{"formula": "Ge(001)-(2×1) with all other surface sites capped by H", "case": "reaction H2S(g) → SH* + H* (dissociative adsorption) at the two atoms of one dimer (bare Ge and bare Ge), 2.56 nm² slab cell", "xc": "r2SCAN+rVV10", "TS distance between the S and Ge atoms that become bonded [Å]": 2.45, "TS distance between the H and Ge atoms that become bonded [Å]": 1.97, "TS bond length of the S–H bond that is cleaved [Å]": 1.59, "lower-bound estimate of the transition structure's imaginary frequency [cm⁻¹]": 654}